DFT results

Crystal & Symmetry & Functional & DOS within ~0.4 eV of E$_F$ [states/eV per atom] \\
\hline
NbZrSi$_4$ & F222, orthorhombic & optB88-vdW & 0.261 \\